DFT results

a fit to the RPA's screening (on r²SCAN's bands) gives P4O7Se in P-1 a screening wavenumber of 1.30 Å⁻¹. a fit to the RPA's screening (on r²SCAN's bands) predicts that KAlO2 in Fd-3m has a screening wavenumber of 1.35 Å⁻¹.